Simulation summary

When P at an interstitial site in 4H-silicon carbide (4H polytype, +3 charge state, defect concentration 1×10²⁰ cm⁻³, free-carrier scattering neglected) is calculated with PBEsol (partly with r2SCAN force constants) + T-matrix and Boltzmann transport (remark: the same calculation in r2SCAN missed its lab check on dopants that give free carriers; the defect's scattering is probably a little low; from a small supercell, whose images affect the defect strongly; the force constants are rough), the mean defect-induced phonon scattering rate at 2 THz is 0.18 ns⁻¹, the mean defect-induced phonon scattering rate at 3 THz is 1.0 ns⁻¹, the mean defect-induced phonon scattering rate at 4 THz is 3.8 ns⁻¹, the mean defect-induced phonon scattering rate at 6 THz is 46 ns⁻¹, the mean defect-induced phonon scattering rate at 8 THz is 140 ns⁻¹ and the mean defect-induced phonon scattering rate at 12 THz is 150 ns⁻¹.